First-principles data

When the iron fluoride FeF3 in R32, rhombohedral (transition: Néel) is calculated with r2SCAN linear response, the Curie-Weiss temperature by linear response is -594 K, the magnon bandwidth by linear response is 69 meV and the magnon speed by linear response is 23.5 km/s. As measured, FeF3 (rhombohedral, R-3c) has a Curie-Weiss temperature of -610 K (single crystal).